Computed values

At the r²SCAN level, Sc4IrAl12 (space group Im-3m) shows a DOS at the Fermi level (SOC included) of 0.31 per eV per atom and an E_coh with spin-orbit coupling of 4.40 eV/atom. At the r²SCAN level, Sc5Co2Sb (space group I4/mcm) shows a DOS at the Fermi level (SOC included) of 0.70 per eV per atom. At the r²SCAN level, Ta4Fe3 (space group I4/mmm) shows a DOS at the Fermi level (SOC included) of 0.52 per eV per atom and an E_coh with spin-orbit coupling of 6.32 eV/atom. At the r²SCAN level, Dy3Cu4Sn4 (space group Immm) shows a DOS at the Fermi level (SOC included) of 0.19 per eV per atom. At the r²SCAN level, CrPt9Al2 (space group P4/mmm) shows a DOS at the Fermi level (SOC included) of 0.86 per eV per atom and an E_coh with spin-orbit coupling of 5.31 eV/atom. According to r²SCAN, HfNb2Co9 (space group R-3m) has a DOS at the Fermi level (SOC included) of 1.11 per eV per atom and an E_coh with spin-orbit coupling of 5.11 eV/atom. At the r2SCAN+rVV10 level, Ba4IrBr4 (space group C2/m) shows a DOS at the Fermi level (SOC included) of 0.40 per eV per atom. At the r²SCAN level, Mg2IrAu (space group P4/mmm) shows a DOS at the Fermi level (SOC included) of 0.30 per eV per atom. At the r²SCAN level, Ta3Nb4W2 (space group C2/m) shows a DOS at the Fermi level (SOC included) of 1.06 per eV per atom and an E_coh with spin-orbit coupling of 7.04 eV/atom. According to r²SCAN, FeRh6Pt (space group P4/mmm) has a DOS at the Fermi level (SOC included) of 1.20 per eV per atom and an E_coh with spin-orbit coupling of 5.22 eV/atom. At the r²SCAN level, Zr2CSb (space group P6_3/mmc) shows a DOS at the Fermi level (SOC included) of 0.50 per eV per atom. At the r²SCAN level, FeAu5 (space group P-62m) shows a DOS at the Fermi level (SOC included) of 0.38 per eV per atom. At the r2SCAN+rVV10 level, Bi3Sb2 (space group Cm) shows a DOS at the Fermi level (SOC included) of 0.03 per eV per atom. At the r²SCAN level, YSc4Pt5 (space group P4/mmm) shows a DOS at the Fermi level (SOC included) of 0.45 per eV per atom and an E_coh with spin-orbit coupling of 5.86 eV/atom. At the r²SCAN level, LaAu4Cd2 (space group I4/mmm) shows a DOS at the Fermi level (SOC included) of 0.42 per eV per atom. At the r²SCAN level, ScTiRhPt (space group F-43m) shows a DOS at the Fermi level (SOC included) of 0.97 per eV per atom and an E_coh with spin-orbit coupling of 5.71 eV/atom. At the r2SCAN+rVV10 level, CsAmCdPo3 (space group Cmcm) shows a DOS at the Fermi level (SOC included) of 0.55 per eV per atom. According to r²SCAN, WMo2 (space group P-3m1) has a DOS at the Fermi level (SOC included) of 0.48 per eV per atom. According to r2SCAN+rVV10, La3SiSb (space group Cmmm) has a DOS at the Fermi level (SOC included) of 0.45 per eV per atom. According to r²SCAN, NiPtZn (space group C2/m) has a DOS at the Fermi level (SOC included) of 0.52 per eV per atom and an E_coh with spin-orbit coupling of 4.07 eV/atom. At the r2SCAN+rVV10 level, TiTeSe (space group C2/m) shows a DOS at the Fermi level (SOC included) of 0.27 per eV per atom. At the r²SCAN level, Y2ScRhGa3Sn2 (space group Amm2) shows a DOS at the Fermi level (SOC included) of 0.38 per eV per atom. At the r²SCAN level, Fe2Pt (space group Fd-3m) shows a DOS at the Fermi level (SOC included) of 0.45 per eV per atom and an E_coh with spin-orbit coupling of 4.94 eV/atom. According to r2SCAN+rVV10, K3As2Te4 (space group C2/c) has a DOS at the Fermi level (SOC included) of 0.35 per eV per atom.